DFT results

Formula  Symmetry  Method  Mean distance from the Y site to its 3 nearest neighbours [Å]
monoclinic Y3H3I2ClBr3  Cm  r2SCAN+D3(BJ)  2.225